DFT results

r2SCAN+rVV10 shifted to the HSE06 gap run on ZrK2S4 (Pbca, No. 61) finished: refractive index at long wavelengths = 2.23, electronic permittivity = 4.98, refractive index at 589 nm = 2.40, birefringence at long wavelengths = 0.153, birefringence at 589 nm = 0.238, Abbe number = 7.1
r2SCAN+rVV10 run on Rb2Ce2TiS6 (C2/m) finished: volume = 28.8 Å³ per atom
DFT (r2SCAN) run on TlDy (Pm-3m, No. 221) finished: plasma frequency = 4.45 eV, rms Fermi velocity = 5.38 ×10⁵ m/s, resistivity times mean free path = 18.3 ×10⁻¹⁶ Ω m²
DFT (r2SCAN) run on AuIr2Ca8 (Cm, No. 8) finished: plasma frequency = 2.00 eV, rms Fermi velocity = 3.20 ×10⁵ m/s, resistivity times mean free path = 41.5 ×10⁻¹⁶ Ω m², lowest plasma frequency = 1.77 eV, highest plasma frequency = 2.32 eV, resistivity times mean free path along best axis = 31.3 ×10⁻¹⁶ Ω m²